First-principles data

scandium trialuminide (Al<sub>3</sub>Sc) [Pm-3m], diffusion of interstitial phosphorus, highest saddle point along the three-dimensional migration path, P adjacent to 3 Al and 2 Sc; r2SCAN meta-GGA; d<sub>min</sub>(P-Al): 2.16 angstrom; d<sub>min</sub>(P-Sc): 2.41 angstrom; d(P–nearest ideal Al site): 1.50 angstrom; P jump distance: 2.24 angstrom
a-InGaZnO<sub>4</sub> (cooling rate 3 K/ps), O atom (bonded to 1 In, 1 Ga and 1 Zn; to 2 In and 1 Ga without the defect; 3.49 Å from the defect) at interstitial H (charge +1; as a hydroxyl; nearest metals Zn at 2.5 Å, In at 2.6 Å, Ga at 2.9 Å, Zn at 2.9 Å and Zn at 3.1 Å); r2SCAN meta-GGA (remark: such values missed their lab check; a learned potential made the glass; includes a lasting rearrangement of the glass); ¹⁷O NMR quadrupolar coupling parameter C_Q: -4.51 MHz; EFG tensor asymmetry: 0.85
a single N adatom on Cu(110); transition-state theory on r2SCAN+rVV10 (remark: this method missed its lab check on barriers); Γ<sub>hop</sub> per path in the easiest direction at 25 °C: 1.6e+06 s⁻¹; Γ<sub>hop</sub> per path in the easiest direction at 100 °C: 3.5e+07 s⁻¹; Γ<sub>hop</sub> per path in the easiest direction at 250 °C: 1.2e+09 s⁻¹; Γ<sub>hop</sub> per path in the easiest direction at 400 °C: 8.3e+09 s⁻¹
HfZrO4 [Pc], F on O's site next to interstitial H, polar orthorhombic phase, Hf and Zr in alternate (001) planes, charge +1, spin 1/2, on the O site with 1 Hf and 2 Zr at a mean 2.11 Å, about C1 symmetry, nucleus: Hf with 7 O at 2.04 to 2.27 Å, 3.22 Å from the atom with the most spin; PBEsol on HSE06 geometries (remark: hardly checked against measurements for such a metal; this charge is never the stable one; the isotropic part lacks core polarization); ¹⁷⁷Hf isotropic hyperfine parameter a<sub>iso</sub>: -2.71 MHz; axial part (A∥ − A<sub>iso</sub>)/2 of the ¹⁷⁷Hf hyperfine tensor: 3.64 MHz
Si(111), with one F on each top Si atom, etch step (*Si)SiF3 + F2(g) → *SiF + SiF4(g) (F2 breaking the last Si-Si back bond; once the site has reacted with 2 F2), 1.15 nm² cell; RPBE//r2SCAN+rVV10 (remark: not checked against measurements; a better way to the gas may need less; an adsorbed atom starts beneath the surface; other bonds change too; the product probably lies well above its usual form); product desorption energy: -0.28 eV
hydroxylated (101) face of α-cristobalite (SiO<sub>2</sub>) bearing 4.9 Q³ silanols per nm², etch step (*O)GeF3 + HCl(g) → *OH + GeClF3(g) (HCl breaking the last Ge-O back bond; once the site has reacted with 2 HF; Ge in place of the reacting Si atom; the site also has a dative bond to *OH), 1.63 nm² supercell; transition-state theory on HSE06-D3(BJ)//r2SCAN+rVV10 (remark: r2SCAN+rVV10 missed its lab check on barriers); base-10 logarithm of the reaction rate in s⁻¹ per unoccupied site, starting from the gaseous reactant at 1 Torr and 25 °C: -8.6; base-10 logarithm of the reaction rate in s⁻¹ per unoccupied site, starting from the gaseous reactant at 1 Torr and 250 °C: -3.9; base-10 logarithm of the reaction rate in s⁻¹ per unoccupied site, starting from the gaseous reactant at 1 Torr and 600 °C: -1.2; log10 of the elementary-step rate constant in s⁻¹ from the adsorbed state at T = 25 °C: -5.2; log10 of the elementary-step rate constant in s⁻¹ from the adsorbed state at T = 250 °C: 2.2; log10 of the elementary-step rate constant in s⁻¹ from the adsorbed state at T = 600 °C: 6.1
Mo(NMe2)4 adsorbed on Mo(110), with half a layer of O in threefold hollows (2×1), coverage 0.89 per nm², intact; r2SCAN+rVV10; E<sub>def</sub>(surface): 0.74 eV; adsorbate deformation energy: 2.45 eV; adsorbate-surface interaction energy relative to the deformed fragments: -5.95 eV; non-local van der Waals contribution to the adsorption energy: -1.37 eV
SiHI* dissociation to SiI* + H* over Si-terminated TiSi(210) (lattice constants b < c < a); RPBE//rev-vdW-DF2 (remark: not checked against measurements); surface reaction energy ΔE, each adsorbate in its own cell: 0.29 eV
Ir [Fm-3m], jump of one solute In atom into a neighboring Ir vacancy, 2.72 Å jump with fractional vector 0, 0.5, 0.5; RPBE (remark: not checked against measurements); migration barrier: 0.64 eV
gaseous 4-MeC6H4NH2, name: 4-methylaniline; ωB97M-V//ωB97X-D3(BJ); vertical ionization energy: 7.65 eV; adiabatic ionization potential: 7.29 eV
NH3 adsorbed on Ru(0001) precovered with 1.3 dmpd per nm², 1.59 nm² cell, dmpd: 2,4-dimethylpentadienyl; r2SCAN+rVV10//rev-vdW-DF2 (remark: the same calculation in rev-vdW-DF2 missed its lab check on clean surfaces; the clean surface's cell may differ in width); change in E<sub>ads</sub> with respect to the pristine surface (positive = less strongly bound): 0.33 eV
surface reaction Ti(NH<sub>3</sub>)I<sub>2</sub>_ads → Ti(NH<sub>3</sub>)I_ads + I_ads on TiN(100), N/Ti termination; harmonic transition-state theory on optB88-vdW//rev-vdW-DF2 (remark: the same calculation in rev-vdW-DF2 missed its lab check on barriers); log10 k<sub>f</sub>(200 °C) in s⁻¹: 4.5; log10 k<sub>f</sub>(300 °C) in s⁻¹: 6.1; log10 k<sub>f</sub>(400 °C) in s⁻¹: 7.2
baddeleyite-type hafnium(IV) oxide, defect pair of a carbon atom occupying an oxygen lattice site and the hydrogen interstitial, charge 0, spin 1/2, on the O site with 3 Hf at a mean 2.08 Å, about C1 symmetry, nucleus: O with 4 Hf at 2.15 to 2.26 Å, 2.86 Å from the atom with the most spin; DD-PBE0 on HSE06 geometries (remark: this charge is never the stable one); Fermi contact hyperfine coupling a<sub>iso</sub> of ¹⁷O: -13.5 MHz; electron–nuclear dipolar coupling constant T for ¹⁷O (A∥ = A<sub>iso</sub> + 2T): -4.60 MHz; ¹⁷O quadrupole coupling constant: -0.66 MHz; Voronoi spin population of the atom: 0.033 electrons
the reaction Ni(CH2CHCH)* → Ni* + CH2CHCH* on Ni(111); rev-vdW-DF2; transition-state Ni–C bond length for the bond being broken: 3.09 angstrom; transition-state imaginary-mode wavenumber with immobile slab atoms, sign dropped: 38 cm-1; q<sub>ads</sub>(TS), net Bader charge: -0.49 e; ZPE(TS) − ZPE(reactant state): 0.00 eV
SiHMe3 adsorbed on bare β-Ga2O3(010), molecular adsorption, coverage 0.73 nm⁻²; RPBE-D3//r2SCAN+rVV10 (remark: not checked against measurements; the surface is metastable, as it has a lower form; at best metastable, as a reacted form is lower in r2SCAN+rVV10); adsorption energy, negative when adsorption is favourable: -0.92 eV
initially bare Al(100), after adsorbing 0.8 F per nm², reaction F(g) → F(surface), 1.27 nm² cell; r2SCAN+rVV10 (remark: this method missed its lab check); mean energy change of the reaction on going from zero to this coverage: -5.25 eV
monoclinic polymorph of Hf<sub>0.5</sub>Zr<sub>0.5</sub>O<sub>2</sub> (space group P21/c), coherent with the (011) plane of the polar phase at -3% biaxial strain, in its own most stable orientation, one SQS supercell (Hf<sub>16</sub>Zr<sub>16</sub>O<sub>64</sub>); HSE06 on r2SCAN+rVV10 geometries (remark: not checked against measurements); calculated band-gap energy: 5.6 eV
Hf-doped layered hexagonal Al<sub>0.67</sub>Sc<sub>0.33</sub>N with charge-compensating cation vacancies (Hf on 18.8%, vacancies on 6.25% of cation sites), layers held flat, stress-free, Al<sub>20</sub>Sc<sub>16</sub>Hf<sub>9</sub>N<sub>48</sub> SQS supercell, one configuration; r2SCAN+rVV10 (remark: not checked against measurements); energy above the wurtzite phase: 14.8 meV per formula unit
4H-SiC [P63mc], Cl on C's site next to interstitial H, 4H polytype, charge -1, spin 1/2, on the hexagonal site of C, about C1 symmetry, nucleus: C with 4 Si at 1.87 to 1.89 Å, 4.39 Å from the atom with the most spin; HSE06 hybrid DFT; ¹³C hyperfine A-tensor eigenvalue closest to zero: 22.1 MHz; principal ¹³C hyperfine coupling constant of intermediate magnitude: 22.1 MHz; largest-magnitude principal value of the ¹³C hyperfine tensor: 26.2 MHz; core polarisation term of the ¹³C isotropic HFCC: -0.89 MHz
gaseous SMe, name: methanethiyl radical; PBE0-D3(BJ)//ωB97X-D3(BJ); adiabatic ionization potential: 9.12 eV
wurtzite AlN [P63mc], V on Al's site, neutral, 2 unpaired electrons, 1e20 defects/cm³, 300 K, relaxation-time approximation; HSE06 (partly with r2SCAN force constants) + T-matrix and Boltzmann transport (remark: the same calculation in r2SCAN missed its lab check; leaves out scattering by the defect's spin or reorientation); frequency at which the cumulative κ<sub>L</sub> reaches 50% of its total: 3.6 THz; cutoff phonon mean free path for 50% accumulation of κ<sub>lat</sub>: 450 nm
amorphous Al<sub>2</sub>O<sub>3</sub> with 7.2 OH per 100 Å² of surface, MoO2Br2 adsorbed on a full inhibitor layer of aniline (bound by aniline + OH* → C6H6N* + H2O; 4.5 per nm²), less one molecule per cell,, 1.11 nm² surface unit cell; optB88-vdW//r2SCAN+rVV10 (remark: not checked against measurements; one patch of a glass that a learned potential made; the slab has a lower form); molecular adsorption energy, E(surface + molecule) − E(surface) − E(molecule): -0.74 eV
w-GaN:Gd with Gd at 33.3% of cation sites, (0001) epitaxial film, -1% biaxial strain, alloy modeled by one Ga<sub>32</sub>Gd<sub>16</sub>N<sub>48</sub> SQS; DFT-LDA (remark: not checked against measurements); static dielectric tensor component ε<sub>11</sub> = ε<sub>22</sub> at constant strain (3 ∥ c): 12.18; κ<sub>33</sub> (static, fixed strain): 14.59
CsCl-type RuAl(110) with 14.3 O/nm² at its interface with another CsCl-type RuAl(110), stacking from bottom to top, close-packed rows parallel; LDA + Landauer transport (remark: the same calculation in r2SCAN missed its lab check on sharp joins of pure metals; an idealized interface; its magnetic state is unsure; a lower structure may exist); resistance-area product: 6.06 fΩ m²; average probability of electron reflection: 89.2 %; Landauer conductance divided by cross-sectional area: 0.1473 ×10¹⁵ S/m²
β-Si<sub>3</sub>N<sub>4</sub>(0001) surface terminated with 6.0 OH nm⁻² and 6.0 NH nm⁻², bis(tert-butylimido)bis(dimethylamido)molybdenum adsorbed, 1.50 nm² surface unit cell; optB88-vdW//r2SCAN+rVV10 (remark: not checked against measurements; the slab has a lower form); molecular adsorption energy, E(surface + molecule) − E(surface) − E(molecule): -1.31 eV
the aqueous cleavage of the Si-C bond of SiF3-CH3 (a cluster model of a low-k organosilicate) by HF, 3 further explicit waters, etchant at 1 mol/L, associative path; r2SCAN-D4/SMD//B3LYP-D4 (remark: this method missed its lab check); Gibbs energy of activation at 25 °C taken as the largest increase from the reactants or any preceding minimum: 124.7 kJ/mol; log₁₀(k<sub>TST</sub>/s⁻¹) per bond (25 °C, [etchant] = 1 M): -9.0